SiH3CH3* → SiH2CH3* + H* on the Si-terminated tetragonal MoSi2(112) surface with 6.5 CH3/nm² preadsorbed, cell cross-section 1.24 nm^2
functional: r²SCAN+rVV10//rev-vdW-DF2
remark: the same calculation in rev-vdW-DF2 missed its lab check on clean surfaces' barriers; the surface itself rearranges; an adsorbed state may be short-lived; the layer has a lower arrangement that the search missed; the barrier may be far too high, as the path may not begin at the reactant's lowest pose; counts from the reactant's rearranged layer; the top may be too high, as its layer is in a higher form than the reactant's; may include a further rebuilding of the surface; the barrier may be far too high, as the top wasn't joined to the reactant; no saddle, as the path falls straight to the products
highest energy on the proposed pathway, referenced to products adsorbed on separate slabs: 1.26 eV

Si3H8* dissociation into SiH3SiH2SiH2* and H* on Si-terminated NbSi2(10-12) with 16.9 preadsorbed Nb atoms per nm², cell cross-section 1.53 nm^2
functional: optB88-vdW//rev-vdW-DF2
remark: the same calculation in rev-vdW-DF2 missed its lab check on clean surfaces' barriers; the surface itself rearranges; the layer rearranges into a lower form than its reference; an adsorbed state may be short-lived; the layer is metastable; no saddle, as the path falls straight to the products; a reactant or product has no intact minimum; further bonds break past the saddle
highest energy on the proposed pathway, referenced to products adsorbed on separate slabs: 2.48 eV

dissociation of adsorbed SiH2I2 into adsorbed SiH2I and I on the Si-terminated C54-TiSi2(111) surface precovered with 4.4 CH3CH(CH3)O/nm², cell cross-section 1.36 nm^2
functional: optB88-vdW//rev-vdW-DF2
remark: the same calculation in rev-vdW-DF2 missed its lab check on clean surfaces' barriers; the surface itself rearranges; the layer rearranges into a higher form than its reference, and a lower one may exist; the layer has a lower arrangement that the search missed; counts from the reactant's rearranged layer; the top may be too high, as its layer is in a higher form than the reactant's; the search may have missed a lower arrangement of the layer; getting through the layer probably has a higher barrier; no saddle, and the path may rise further
highest energy on the proposed pathway, referenced to products adsorbed on separate slabs: 0.98 eV

the reaction H2O2* → 2 OH* on Mo(110) precovered with 2.3 acac per nm², 1.75 nm² cell, acac: acetylacetonate
functional: rev-vdW-DF2
remark: this method missed its lab check on clean surfaces' barriers; the layer rearranges into a lower form than its reference; the layer has a lower arrangement that the search missed; no saddle, as the path falls straight to the products; a reactant or product has no intact minimum
highest energy on the proposed pathway, referenced to products adsorbed on separate slabs: 4.89 eV

the reaction H2* → 2 H* on Ru(0001) precovered with 5.9 C2H5 per nm², 1.02 nm² cell
functional: rev-vdW-DF2
remark: this method missed its lab check on clean surfaces' barriers; no saddle, as the path falls straight to the products; the top lies below the separated reactants or products
highest energy on the proposed pathway, referenced to products adsorbed on separate slabs: 1.06 eV

reaction SiI* + H* → HI* + Si* on Si-terminated NiSi2(111) precovered with 15.6 Si per nm², cell cross-section 1.15 nm^2
functional: r²SCAN+rVV10//rev-vdW-DF2
remark: the same calculation in rev-vdW-DF2 missed its lab check on clean surfaces' barriers; an adsorbed state may be short-lived; the surface itself rearranges; no saddle, and the path may rise further
highest energy on the proposed pathway, referenced to products adsorbed on separate slabs: 0.32 eV

the reaction Si3H8* → SiH3SiH2SiH2* + H* on Si-terminated Mo3Si(110) precovered with 5.9 I per nm², 1.35 nm² cell
functional: rev-vdW-DF2
remark: this method missed its lab check on clean surfaces' barriers; the barrier may be far too high, as the top wasn't joined to the reactant; getting through the layer probably has a higher barrier; no saddle, as the path falls straight to the products
highest energy on the proposed pathway, referenced to products adsorbed on separate slabs: 0.49 eV
highest energy on the proposed pathway, relative to the vapour-phase reactant: 0.50 eV

Si2H6* → SiH3SiH2* + H* on Si-terminated PtSi(011) (b < a < c) with 17.7 Pt nm⁻² preadsorbed, cell cross-section 1.58 nm^2
functional: rev-vdW-DF2
remark: this method missed its lab check on clean surfaces' barriers; a pose with a barely broken bond is lower; an adsorbed state may be short-lived; no saddle, as the path falls straight to the products; a reactant or product has no intact minimum
highest energy on the proposed pathway, referenced to products adsorbed on separate slabs: 1.51 eV